Calculated properties

Crystal  Symmetry  Functional  Result
ordered ZnSe0.25S0.5Te0.25  Cm  PET-OMat-S (machine-learned potential)  frequency of the lowest Γ-point optical mode (negative values denote imaginary frequencies) 44.45 1/cm
HfZr2Ir6Pt3  C2/m  SevenNet-0 (machine-learned potential)  isotropic shear modulus μ (Hill approximation) 55.33 GPa; Hill-averaged Young's modulus 154.9 GPa; highest phonon frequency at q = 0 for the cell used in the calculation 173.3 1/cm; energy of mixing ΔE_mix (reference states: ZrIr2Pt and HfIr2Pt, both in space group P4/mmm) -2.102 meV atom⁻¹; polycrystalline Poisson's ratio ν (Hill average) 0.400; isotropic aggregate VP 4.273 km s⁻¹
RuTiTe  F-43m  PET-MAD-S 1.6 (machine-learned potential)  ΔEf -0.67 eV per atom
MgHf3N4  Pm-3m  DFT-PBEsol  average DOS within approximately ±0.2 eV of the Fermi level 0.158 states/eV per atom; isotropic shear modulus μ (Hill approximation) 186.7 GPa; Hill-averaged Young's modulus 451.4 GPa; single-crystal elastic constant C11 548.8 GPa; single-crystal elastic constant C12 113.6 GPa; single-crystal elastic constant C44 168.5 GPa